Computed values

PBEsol run on ordered Si0.75Ge0.25O2 [C2], under +1.12% shear between [010] and [001] finished: average electron effective mass = 0.59 m_e
PBE run on Mn2Ag3Ni3 [P-4m2] finished: volume per atom = 14.2 Å³ per atom